Calculated properties

With r²SCAN+rVV10, we obtain for a neutral Si vacancy defect (VSi) (site 4 of 5) in SnSi11 in C222 (in the tin-rich limit, using a cell of 24 atoms) (remark: doubtful: it includes the strain energy of another functional's geometry) an energy of formation of 3.6 eV.